Calculated properties

hydroxylated (-111) face of monoclinic-phase ZrO2 bearing 4.5 bridging OH groups per square nanometer, surface Zr atom (bonded to 7 O, and to F of the adsorbate; 1.5 Å below the adsorbate-free surface's top heavy atom) beside intact adsorbed HF, θ = 0.75 nm⁻²; HSE06 ΔSCF on r2SCAN+rVV10 geometries (remark: its lab check passed, but had no case like this; its calibration, in a metal, may not carry over; at best metastable, as a reacted form is lower; less sure for a transition metal in a compound); core-level Zr 3d5/2 binding energy (from the vacuum level of the adsorbate-free surface, calibrated to one measured line) 186.52 eV